DFT results

amorphous SiO2 with 2.1 OSiMe3 and 2.1 OH per nm², C atom (in C5H10O2; bonded to 2 O and C, and to C of the surface) of reacted tBuCOOH (turned into C6H13O2 (with CH3 from the slab, on Si)), coverage 0.69 per nm² by HSE06 ΔSCF on r2SCAN+rVV10 geometries (remark: not checked against measurements; one small patch, and a learned potential made the glass; the surface is metastable, as it has a lower form; other products may be lower) → core-level C 1s binding-energy shift (relative to C bonded to 2 O and C in gaseous tBuCOOH) -2.37 eV
bare (001) surface of monoclinic HfO2, C atom (in C5H7O2; bonded to O and 2 C; one of 2 alike) of reacted acetylacetone (enol) (split into C5H7O2 (on Hf) and H (on O)), coverage 0.95 per nm² by HSE06 ΔSCF on r2SCAN+rVV10 geometries (remark: not checked against measurements; the surface is metastable, as it has a lower form; other products may be lower; less sure, as electrons probably drifted into a level that the hole pulls down) → C 1s core-level shift (CLS) vs. C bonded to O and 2 C in gas-phase Hacac (C–O 1.25 Å, C–C 1.43–1.50 Å) 0.35 eV
hydroxylated m-ZrO2(-111) at a bridging OH coverage of 4.5 nm⁻², C atom (bonded to 3 H and C) of intact adsorbed Si(nPr)(OMe)3, coverage 0.75 per nm² by r2SCAN ΔSCF on r2SCAN+rVV10 geometries (remark: not checked against measurements; a bond of the surface opens) → core-level C 1s binding-energy shift (relative to C bonded to 3 H and C in gaseous Si(nPr)(OMe)3) -0.11 eV, initial-state part of the C 1s shift (relative to C bonded to 3 H and C in gaseous Si(nPr)(OMe)3) 0.67 eV, final-state (screening) part of the C 1s shift (relative to C bonded to 3 H and C in gaseous Si(nPr)(OMe)3) -0.78 eV
surface-hydroxylated (0001) α-Al2O3 (areal density of bridging OH = 15.3 nm⁻²), C atom (bonded to 3 H and N; one of 6 alike) of intact adsorbed In(NMe2)3, coverage 0.73 per nm² by PBEsol ΔSCF on r2SCAN+rVV10 geometries (remark: not checked against measurements) → core-level C 1s binding-energy shift (relative to C bonded to 3 H and N in gaseous In(NMe2)3) -1.01 eV
Ru(0001) surface with a monolayer of hydrogen adsorbed at fcc hollow sites, C atom (bonded to 3 H and N; one of 3 alike) of intact adsorbed AlH3(NMe3), coverage 0.99 per nm² by r2SCAN ΔSCF on r2SCAN+rVV10 geometries (remark: not checked against measurements; the hole is probably overscreened in this small cell; a charge-transfer final state, so the main line may lie higher) → core-level C 1s binding-energy shift (relative to C bonded to 3 H and N in gaseous AlH3(NMe3), after adding the adsorbate-free surface's work function) -0.06 eV, final-state (screening) part of the C 1s shift (relative to C bonded to 3 H and N in gaseous AlH3(NMe3), after adding the adsorbate-free surface's work function) -1.29 eV